{"compound": "PbGe2Te3", "space_group": "P3m1", "system": "temperature: 900, bands: hse06, carriers: electrons, doping: 19", "method": "AMSET without the carriers' screening of phonons (r2SCAN's bands fitted to HSE06's, with spin-orbit coupling)", "share of polar phonons in the pure crystal's scattering of electrons at 900 K [%]": 75, "rate at which polar phonons scatter electrons in the pure crystal at 900 K [per ps]": 81.1, "conductivity with 10¹⁹ electrons per cm³ at 900 K by AMSET [S/cm]": 125, "Seebeck coefficient with 10¹⁹ electrons per cm³ at 900 K by AMSET [μV/K]": -358}
{"compound": "Ca2BiVO6", "space_group": "Cmc2_1", "method": "AMSET without the carriers' screening of phonons (r2SCAN's bands fitted to HSE06's, with spin-orbit coupling)", "share of polar phonons in the pure crystal's scattering of electrons at 900 K [%]": 98, "ratio of the best axis's peak power factor with electrons at 900 K by AMSET to the worst axis's at that doping": 4.9, "peak power factor with electrons at 900 K by AMSET along the best axis [μW/(cm K²)]": 1.0, "conductivity with 10¹⁹ electrons per cm³ at 900 K by AMSET [S/cm]": 1, "mobility with 10¹⁹ electrons per cm³ at 900 K by AMSET [cm²/(V s)]": 0.0}
{"compound": "V2O5", "space_group": "C2/m", "method": "AMSET without the carriers' screening of phonons (r2SCAN's bands fitted to HSE06's, with spin-orbit coupling)", "share of polar phonons in the pure crystal's scattering of electrons at 900 K [%]": 97, "ratio of the best axis's peak power factor with electrons at 900 K by AMSET to the worst axis's at that doping": 8.8, "peak power factor with electrons at 900 K by AMSET along the best axis [μW/(cm K²)]": 4.5, "conductivity with 10¹⁹ electrons per cm³ at 900 K by AMSET [S/cm]": 1, "mobility with 10¹⁹ electrons per cm³ at 900 K by AMSET [cm²/(V s)]": 1}
{"compound": "Zn2Mo3O8", "space_group": "P6_3mc", "method": "AMSET without the carriers' screening of phonons (r2SCAN's bands fitted to HSE06's, with spin-orbit coupling)", "share of polar phonons in the pure crystal's scattering of electrons at 900 K [%]": 98, "ratio of the best axis's peak power factor with electrons at 900 K by AMSET to the worst axis's at that doping": 7.5, "peak power factor with electrons at 900 K by AMSET along the best axis [μW/(cm K²)]": 1.8, "conductivity with 10¹⁹ electrons per cm³ at 900 K by AMSET [S/cm]": 0.00, "mobility with 10¹⁹ electrons per cm³ at 900 K by AMSET [cm²/(V s)]": 0.0}
{"compound": "CsSn3Sb3", "space_group": "Pnma", "system": "temperature: 900, bands: hse06, carriers: electrons, doping: 19", "method": "AMSET without the carriers' screening of phonons (r2SCAN's bands fitted to HSE06's, with spin-orbit coupling)", "share of polar phonons in the pure crystal's scattering of electrons at 900 K [%]": 77, "rate at which polar phonons scatter electrons in the pure crystal at 900 K [per ps]": 106.9, "Seebeck coefficient with 10¹⁹ electrons per cm³ at 900 K by AMSET [μV/K]": -447}
{"compound": "HgZnSe2", "space_group": "I-42d", "method": "AMSET without the carriers' screening of phonons (r2SCAN's bands fitted to HSE06's, with spin-orbit coupling)", "share of polar phonons in the pure crystal's scattering of electrons at 900 K [%]": 97, "ratio of the best axis's peak power factor with electrons at 900 K by AMSET to the worst axis's at that doping": 1.1, "peak power factor with electrons at 900 K by AMSET along the best axis [μW/(cm K²)]": 4.0, "conductivity with 10¹⁹ electrons per cm³ at 900 K by AMSET [S/cm]": 172, "mobility with 10¹⁹ electrons per cm³ at 900 K by AMSET [cm²/(V s)]": 107}
{"compound": "Sr3SnI2", "space_group": "Fddd", "method": "AMSET without the carriers' screening of phonons (r2SCAN's bands fitted to HSE06's, with spin-orbit coupling)", "share of polar phonons in the pure crystal's scattering of electrons at 900 K [%]": 95, "ratio of the best axis's peak power factor with electrons at 900 K by AMSET to the worst axis's at that doping": 1.3, "peak power factor with electrons at 900 K by AMSET along the best axis [μW/(cm K²)]": 15.1, "conductivity with 10¹⁹ electrons per cm³ at 900 K by AMSET [S/cm]": 21, "mobility with 10¹⁹ electrons per cm³ at 900 K by AMSET [cm²/(V s)]": 13}
{"compound": "Cd5Se4S", "space_group": "P3m1", "method": "AMSET without the carriers' screening of phonons (r2SCAN's bands fitted to HSE06's, with spin-orbit coupling)", "share of polar phonons in the pure crystal's scattering of electrons at 900 K [%]": 95, "ratio of the best axis's peak power factor with electrons at 900 K by AMSET to the worst axis's at that doping": 2.6, "peak power factor with electrons at 900 K by AMSET along the best axis [μW/(cm K²)]": 4.3, "conductivity with 10¹⁹ electrons per cm³ at 900 K by AMSET [S/cm]": 93, "mobility with 10¹⁹ electrons per cm³ at 900 K by AMSET [cm²/(V s)]": 58}
{"compound": "BaCuScS3", "space_group": "Cmcm", "method": "AMSET without the carriers' screening of phonons (r2SCAN's bands fitted to HSE06's, with spin-orbit coupling)", "share of polar phonons in the pure crystal's scattering of electrons at 900 K [%]": 100, "ratio of the best axis's peak power factor with electrons at 900 K by AMSET to the worst axis's at that doping": 5.8, "peak power factor with electrons at 900 K by AMSET along the best axis [μW/(cm K²)]": 9.9, "conductivity with 10¹⁹ electrons per cm³ at 900 K by AMSET [S/cm]": 10, "mobility with 10¹⁹ electrons per cm³ at 900 K by AMSET [cm²/(V s)]": 6}
{"compound": "Sc2SeS2", "space_group": "Immm", "method": "AMSET without the carriers' screening of phonons (r2SCAN's bands fitted to HSE06's, with spin-orbit coupling)", "share of polar phonons in the pure crystal's scattering of electrons at 900 K [%]": 97, "ratio of the best axis's peak power factor with electrons at 900 K by AMSET to the worst axis's at that doping": 1.8, "peak power factor with electrons at 900 K by AMSET along the best axis [μW/(cm K²)]": 24.2, "conductivity with 10¹⁹ electrons per cm³ at 900 K by AMSET [S/cm]": 13, "mobility with 10¹⁹ electrons per cm³ at 900 K by AMSET [cm²/(V s)]": 8}
{"compound": "Mg2CdO3", "space_group": "P-3m1", "method": "AMSET without the carriers' screening of phonons (r2SCAN's bands fitted to HSE06's, with spin-orbit coupling)", "share of polar phonons in the pure crystal's scattering of electrons at 900 K [%]": 99, "ratio of the best axis's peak power factor with electrons at 900 K by AMSET to the worst axis's at that doping": 1.0, "peak power factor with electrons at 900 K by AMSET along the best axis [μW/(cm K²)]": 2.1, "conductivity with 10¹⁹ electrons per cm³ at 900 K by AMSET [S/cm]": 18, "mobility with 10¹⁹ electrons per cm³ at 900 K by AMSET [cm²/(V s)]": 11}
{"compound": "ordered SnTe0.5Se0.5", "space_group": "Pmc2_1", "system": "temperature: 900, bands: hse06, carriers: electrons, doping: 19", "method": "AMSET without the carriers' screening of phonons (r2SCAN's bands fitted to HSE06's, with spin-orbit coupling)", "share of polar phonons in the pure crystal's scattering of electrons at 900 K [%]": 78, "rate at which polar phonons scatter electrons in the pure crystal at 900 K [per ps]": 134.7, "Seebeck coefficient with 10¹⁹ electrons per cm³ at 900 K by AMSET [μV/K]": -430}
{"compound": "GaPSe4", "space_group": "P-42c", "method": "AMSET without the carriers' screening of phonons (r2SCAN's bands fitted to HSE06's, with spin-orbit coupling)", "share of polar phonons in the pure crystal's scattering of electrons at 900 K [%]": 96, "ratio of the best axis's peak power factor with electrons at 900 K by AMSET to the worst axis's at that doping": 1.2, "peak power factor with electrons at 900 K by AMSET along the best axis [μW/(cm K²)]": 4.5, "conductivity with 10¹⁹ electrons per cm³ at 900 K by AMSET [S/cm]": 11, "mobility with 10¹⁹ electrons per cm³ at 900 K by AMSET [cm²/(V s)]": 7}
{"compound": "PbSn3Se4", "space_group": "Pm", "system": "temperature: 900, bands: hse06, carriers: electrons, doping: 19", "method": "AMSET without the carriers' screening of phonons (r2SCAN's bands fitted to HSE06's, with spin-orbit coupling)", "share of polar phonons in the pure crystal's scattering of electrons at 900 K [%]": 92, "rate at which polar phonons scatter electrons in the pure crystal at 900 K [per ps]": 144.7, "conductivity with 10¹⁹ electrons per cm³ at 900 K by AMSET [S/cm]": 54, "Seebeck coefficient with 10¹⁹ electrons per cm³ at 900 K by AMSET [μV/K]": -364}
{"compound": "LiMoO2", "space_group": "P-1", "method": "AMSET without the carriers' screening of phonons (r2SCAN's bands fitted to HSE06's, with spin-orbit coupling)", "share of polar phonons in the pure crystal's scattering of electrons at 900 K [%]": 95, "ratio of the best axis's peak power factor with electrons at 900 K by AMSET to the worst axis's at that doping": 107.5, "peak power factor with electrons at 900 K by AMSET along the best axis [μW/(cm K²)]": 32.3, "mobility with 10¹⁹ electrons per cm³ at 900 K by AMSET [cm²/(V s)]": 2}
{"compound": "ordered Mg0.75Zn0.25O", "space_group": "Pm-3m", "method": "AMSET without the carriers' screening of phonons (r2SCAN's bands fitted to HSE06's, with spin-orbit coupling)", "share of polar phonons in the pure crystal's scattering of electrons at 900 K [%]": 99, "ratio of the best axis's peak power factor with electrons at 900 K by AMSET to the worst axis's at that doping": 1.0, "peak power factor with electrons at 900 K by AMSET along the best axis [μW/(cm K²)]": 2.2, "conductivity with 10¹⁹ electrons per cm³ at 900 K by AMSET [S/cm]": 21, "mobility with 10¹⁹ electrons per cm³ at 900 K by AMSET [cm²/(V s)]": 13}